{"compound": "Cu (111), bare", "system": "reaction [C2H3O2]* + MoCl5 → Cl* + [C2H3O2]MoCl4* at a full inhibitor layer of acetic acid (bound by AcOH → C2H3O2* + ½ H2; 6.7 per nm²), less one molecule per cell,, 1.48 nm² cell, gas at 10 Pa", "method": "transition-state theory on r²SCAN+rVV10", "remark": "not checked against measurements; from a constrained structure, not a true saddle; the adsorbed precursor is ionized, so this holds only at about one per cell; the product can fall back, so it assumes a further step that takes 1 s; the rate leaves out the wait in a deeper state, so may be far too fast; the top may be a constrained point on the way into the layer; with estimated vibrations", "log10 of the site-normalized net reaction rate in s⁻¹ at 250 °C, with competing channels neglected": 4.1, "log10 of the site-normalized net reaction rate in s⁻¹ at 400 °C, with competing channels neglected": 2.2, "log10 of the site-normalized net reaction rate in s⁻¹ at 550 °C, with competing channels neglected": -0.6}
{"compound": "non-crystalline HfO2 with 6.7 surface OH groups per square nanometer", "system": "reaction O-H* + EtI → O-C2H5* + HI (EtI = iodoethane), 1.19 nm² cell, gas at 10 Pa", "method": "transition-state theory on optB88-vdW//r²SCAN+rVV10", "remark": "r2SCAN+rVV10 missed its lab check on sticking probabilities; one patch of a glass that a learned potential made; the saddle may be that of another motion", "log10 of the site-normalized net reaction rate in s⁻¹ at 150 °C, with competing channels neglected": -3.5, "log10 of the site-normalized net reaction rate in s⁻¹ at 250 °C, with competing channels neglected": -2.9, "log10 of the site-normalized net reaction rate in s⁻¹ at 350 °C, with competing channels neglected": -2.4, "log10 of the site-normalized net reaction rate in s⁻¹ at 450 °C, with competing channels neglected": -2.1}